1. C9Ca9Se2Te (P-62m, hexagonal): DFT (r2SCAN) (remark: doubtful) mean electron effective mass 1.24 electron masses
2. scandium cobalt phosphide ScCoP (Pnma, orthorhombic): r²SCAN+rVV10 density of states within about 0.4 eV of the Fermi level 0.657 states/eV per atom
3. AlLa4SbSe2 (P2/m, monoclinic): DFT (r2SCAN) density of states within about 0.4 eV of the Fermi level 0.503 states/eV per atom
4. WPd6Zn intermetallic (P4/mmm, tetragonal), neutral Pd_W, 32-atom cell: DFT (r2SCAN) density of states within about 0.4 eV of the Fermi level 0.622 states/eV per atom